Relaxed structures from a DFT study of the aqueous cleavage of the Si-Si bond of SiH2(SiH3)-SiH3 (a cluster model of silicon) by HF2⁻; 2 further explicit waters

They can include metastable forms and fragments. Learned potentials proposed many of the starting structures.

The reactants' complex (2 F, 13 H, 2 O and 3 Si atoms, charge -1, singlet), relaxed in B3LYP-D4 in a continuum of water:
20
pbc="F F F"
Si -1.505 1.378 1.556
Si 0.752 1.33 0.917
Si 0.998 2.073 -1.295
F 1.694 -2.958 0.423
F 1.397 -1.945 -1.605
O -0.911 -2.42 1.184
O -1.212 -1.424 -1.456
H -1.971 2.79 1.613
H -2.348 0.65 0.573
H -1.702 0.767 2.898
H 1.528 2.227 1.819
H 1.303 -0.043 1.054
H 0.111 1.297 -2.201
H 0.62 3.508 -1.391
H 2.401 1.923 -1.765
H 1.571 -2.462 -0.573
H -1.159 -2.024 0.321
H 0.032 -2.651 1.049
H -1.358 -0.47 -1.532
H -0.24 -1.548 -1.589

The products' complex (2 F, 13 H, 2 O and 3 Si atoms, charge -1, singlet), relaxed in B3LYP-D4 in a continuum of water:
20
pbc="F F F"
Si 0.057 0.608 -1.708
Si -0.366 -1.41 -0.576
Si 3.025 -0.143 1.249
F 0.85 -2.331 -1.421
F -1.699 -0.438 0.354
O -1.092 1.347 2.284
O -3.937 0.477 -0.844
H 1.175 0.538 -2.691
H 0.384 1.703 -0.751
H -1.154 1.054 -2.457
H -1.461 -2.308 -1.026
H 0.256 -1.661 0.75
H 4.341 0.465 1.57
H 2.83 -0.138 -0.22
H 2.993 -1.537 1.754
H -1.291 0.692 1.578
H 1.952 0.649 1.897
H -0.124 1.376 2.317
H -3.619 0.921 -1.644
H -3.12 0.139 -0.414

An intermediate (2 F, 13 H, 2 O and 3 Si atoms, charge -1, singlet), relaxed in B3LYP-D4 in a continuum of water:
20
pbc="F F F"
Si -1.748 1.037 -0.754
Si 0.436 1.035 -1.605
Si 1.678 -0.949 -1.487
F -0.772 1.336 3.773
F 1.137 1.602 0.123
O -0.706 -2.068 1.294
O 0.634 0.149 2.209
H -2.665 1.834 -1.622
H -2.278 -0.362 -0.779
H -1.939 1.532 0.639
H -0.111 0.596 -3.006
H 1.05 2.292 -2.124
H 0.771 -2.113 -1.713
H 2.422 -1.222 -0.225
H 2.685 -0.996 -2.59
H 0.837 0.713 1.411
H -1.297 -1.857 0.554
H -0.112 -2.75 0.943
H 0.166 -0.649 1.861
H -0.189 0.837 3.1

An intermediate (2 F, 13 H, 2 O and 3 Si atoms, charge -1, singlet), relaxed in B3LYP-D4 in a continuum of water:
20
pbc="F F F"
Si 0.787 -1.528 0.17
Si 0.684 0.505 -0.985
Si -1.784 -0.704 -2.204
F 2.202 1.19 -0.638
F -2.341 0.346 0.642
O -0.65 1.314 2.766
O 2.119 1.388 2.194
H -0.286 -1.635 1.189
H 2.093 -1.677 0.876
H 0.664 -2.666 -0.776
H -0.178 1.586 -0.471
H 0.766 0.439 -2.462
H -3.118 -1.414 -2.099
H -2.073 0.293 -3.3
H -0.972 -1.738 -2.94
H -1.949 0.039 -0.234
H -1.146 0.97 2.001
H 0.294 1.306 2.494
H 2.343 1.402 1.245
H 2.545 0.584 2.532
